Computed values

crystal; case; theory; remark; E_B(Co 2p3/2) (E_F = 0, calibrated to one experimental line) [eV]
uncovered (0001) face of cobalt; "surface Co atom (bonded to 9 Co, and to F of the adsorbate; 0.1 Å above the adsorbate-free surface's top heavy atom; one of 3 alike) beside adsorbed atomic F, coverage = 1.19/nm2"; r²SCAN ΔSCF on r²SCAN+rVV10 geometries; "its lab check passed, but had no case like this; its calibration, in a metal, may not carry over; about the mean of a spin-split line"; 778.31